Q: What does r2SCAN give for TiAuTl [F-43m]?
A: The density is 11.62 g/cm³, the energy above competing phases is 221 meV/atom and the cohesive energy is 3.49 eV/atom.

Task: estimate the r2SCAN result for Li5Sc4TaIr4HgSn5 [I-4].
Answer: density 9.57 g/cm³, energy above competing phases -16 meV/atom and cohesive energy 4.57 eV/atom

Task: estimate the r2SCAN result for AgCdZn2 [Cmcm].
Answer: density 8.80 g/cm³, energy above competing phases 46 meV/atom, cohesive energy 1.72 eV/atom and states at Fermi level 0.22 per eV per atom

Task: estimate the r2SCAN+rVV10 result for InGa2P3 [Cmc21].
Answer: density 4.42 g/cm³, energy above competing phases 15 meV/atom and cohesive energy 3.67 eV/atom

Q: What does r2SCAN give for PdPtSi [P-62m]?
A: The density is 12.66 g/cm³, the energy above competing phases is 13 meV/atom, the cohesive energy is 5.55 eV/atom and the states at Fermi level is 0.18 per eV per atom.

Q: What does r2SCAN+rVV10 give for Cs3NaMgSe2I2 [I-4m2]?
A: The density is 4.24 g/cm³, the energy above competing phases is 26 meV/atom and the cohesive energy is 3.08 eV/atom.

Q: What does r2SCAN+rVV10 give for Bi2AsS2 [C2/m]?
A: The density is 7.17 g/cm³, the energy above competing phases is 15 meV/atom and the cohesive energy is 3.14 eV/atom.

Q: What does r2SCAN+U give for CrZrSbO6 [P-31c]?
A: The density is 5.85 g/cm³ and the energy above competing phases is 44 meV/atom.